- Zr3Ta6PbSnC7 [P3m1, no. 156]: r²SCAN V/N 14.4 Å³ per atom
- Cu16B15PSe16S16 [P1, no. 1]: r2SCANh V/N 15.7 Å³ per atom